Calculated properties

monoclinic CdLi2SiS2Se2 (space group #9), (001)-plane biaxial strain: +1.5% by DFT (r2SCAN) → longest Li bond length in the first coordination shell 2.584 Å, out-of-plane strain ε⊥ for the (001) orientation -0.898 %
anticotunnite Li2O, (100)-plane biaxial strain: -1.5% by hybrid DFT (HSE06) → longest Li bond length in the first coordination shell 2.079 Å, out-of-plane strain ε⊥ for the (100) orientation 0.557 %
Li9BiSb2 (space group Immm), +1.5% biaxial strain in the (001) plane by hybrid DFT (HSE06) → longest Li bond length in the first coordination shell 3.419 Å, out-of-plane strain ε⊥ for the (001) orientation -0.240 %
orthorhombic Li5NBr2 (space group #71), (001)-plane biaxial strain: -1.5% by hybrid DFT (HSE06) → longest Li bond length in the first coordination shell 1.912 Å, out-of-plane strain ε⊥ for the (001) orientation 0.854 %
LiMgCu12Al2 (space group Imm2), -1.6% biaxial strain in the (010) plane by DFT (r2SCAN) → longest Li bond length in the first coordination shell 2.580 Å, out-of-plane strain ε⊥ for the (010) orientation 0.825 %
beta-TaLi3O4, uniaxially strained by -3% along [100] by hybrid DFT (HSE06) → longest Li bond length in the first coordination shell 2.258 Å, average transverse strain 1.101 %
monoclinic SnLi2GeS4 (space group #8), (100)-plane biaxial strain: -1% by hybrid DFT (HSE06) → longest Li bond length in the first coordination shell 2.474 Å, out-of-plane strain ε⊥ for the (100) orientation 0.877 %
RbLiH2Br2Cl2 (space group C2), -1.2% uniaxial strain along [010] by hybrid DFT (HSE06) → longest Li bond length in the first coordination shell 2.526 Å
orthorhombic Zn4Ag3CuLi (space group #44), (010)-plane biaxial strain: +1% by DFT (r2SCAN) → longest Li bond length in the first coordination shell 2.833 Å, out-of-plane strain ε⊥ for the (010) orientation -0.768 %